We ran HSE06 on chalcopyrite-type ZnSiP2 and found that its calculated E_gap is 1.98 eV. Experiment gives ZnSiP2 (I-42d) a band gap of 2.05 eV (chalcopyrite, single crystal, 298 K, approximate value).